First-principles data

[HSE06] 3C-SiC (F-43m, no. 216), sodium atom occupying a carbon lattice site (NaC), defect charge +3, Na relaxes away from the ideal site (remark: from a small supercell, whose images affect the defect strongly; rough, as an atom is too loosely held to be harmonic): longitudinal force constant between Na and each of the 3 nearest Si atoms neighboring it or its starting site = 8.1 eV/Å², longitudinal force constant between Na and each of the 3 nearest C atoms neighboring it or its starting site = 2.6 eV/Å², longitudinal spring constant between sodium and its 4th nearest silicon atom among the neighbors of its relaxed and initial positions = 1.8 eV/Å²